GeBiSbTe₄ (space group R3m) / DFT-LDA / direction-averaged hole mass m_h (harmonic mean) 0.128 m_0 / Hill shear modulus 28.80 GPa / aggregate Young's modulus Y (VRH) 70.50 GPa / elastic stiffness constant C11 90.81 GPa / elastic stiffness constant C12 19.93 GPa
MoW₃Se₂Te₆ (space group Pmm2) / rev-vdW-DF2 (remark: doubtful) / direction-averaged hole mass m_h (harmonic mean) 0.580 m_0
Sn2MoWO10 (space group Pm) / r2SCAN meta-GGA / direction-averaged hole mass m_h (harmonic mean) 4.756 m_0
NaLi3C2O6 (space group C2/m) / DFT (PBE) (remark: doubtful) / direction-averaged hole mass m_h (harmonic mean) 2.719 m_0
Pb₂GeSi₉C₁₂ (space group P3m1) / r2SCAN meta-GGA / direction-averaged hole mass m_h (harmonic mean) 0.638 m_0
BiSbP₂O₁₀ (space group P1̄) / BLYP / direction-averaged hole mass m_h (harmonic mean) 2.649 m_0
ordered Mg₂Si₀.₇₅Ge₀.₂₅ (space group Pm3̄m) / r2SCAN meta-GGA / direction-averaged hole mass m_h (harmonic mean) 0.240 m_0 / Hill shear modulus 50.83 GPa / aggregate Young's modulus Y (VRH) 118.0 GPa / maximum zone-centre vibrational frequency of the computational cell 341.9 cm-1 / mixing energy relative to Mg₂Si and Mg₂Ge in the Fm3̄m structure -0.009 meV/atom / VRH Poisson's ratio 0.161
Sb₄SSeTe₄ (space group Pm) / r2SCAN+D4 / direction-averaged hole mass m_h (harmonic mean) 0.112 m_0
ordered BiBr₀.₅I₂.₅ (space group Cm) / r2SCAN+rVV10 (remark: doubtful) / direction-averaged hole mass m_h (harmonic mean) 1.154 m_0
Sn₂GeSiO₈ (space group P2/m) / DFT (PBEsol) / direction-averaged hole mass m_h (harmonic mean) 1.361 m_0
Ti₂N₂O (space group Cmc2₁) / DFT-LDA (remark: doubtful) / direction-averaged hole mass m_h (harmonic mean) 1.860 m_0
Mo₃SSe₅ (space group Cm) / optB88-vdW / direction-averaged hole mass m_h (harmonic mean) 0.864 m_0
Al₂Ga₂Te₂SeS (space group P3m1) / r2SCAN+rVV10 / direction-averaged hole mass m_h (harmonic mean) 0.332 m_0
InTe (space group P6₃/mmc), nanosheet, thickness of 3 layers / PBE+D3(BJ) / direction-averaged hole mass m_h (harmonic mean) 0.960 m_0
YSc₂InGa₂N₆ (space group Cm) / DFT (PBEsol) (remark: doubtful) / direction-averaged hole mass m_h (harmonic mean) 0.636 m_0
WSSe (space group P3m1) / r2SCAN+D3(BJ) / direction-averaged hole mass m_h (harmonic mean) 0.973 m_0
ScGaAl₆N₈ (space group P1) / PW91 (remark: doubtful) / direction-averaged hole mass m_h (harmonic mean) 2.104 m_0
ordered Zn₀.₇₅Cd₀.₂₅As₂ (space group C222) / DFT (PBEsol) (remark: doubtful: the gap is so narrow that the bands may be inverted) / direction-averaged hole mass m_h (harmonic mean) 0.192 m_0
MgZn₄SSe₄ (space group R3m) / DFT (PBE) / direction-averaged hole mass m_h (harmonic mean) 0.310 m_0
V₂MoO₈ (space group P2) / r2SCAN meta-GGA / direction-averaged hole mass m_h (harmonic mean) 1.944 m_0
ordered Ba₀.₅Sr₁.₅S₃ (space group Imm2) / DFT (PBEsol) (remark: doubtful) / direction-averaged hole mass m_h (harmonic mean) 1.012 m_0
ordered Sc₀.₅In₀.₅N (space group P2/m) / TPSS / direction-averaged hole mass m_h (harmonic mean) 0.606 m_0
2H-SnS₂ (space group P3̄m1), nanosheet, 1-layer / PBE+D3 / direction-averaged hole mass m_h (harmonic mean) 0.462 m_0
Mg2CdPbF8 (space group I4/mmm) / DFT (PBEsol) / direction-averaged hole mass m_h (harmonic mean) 2.562 m_0 / maximum zone-centre vibrational frequency of the computational cell 419.9 cm-1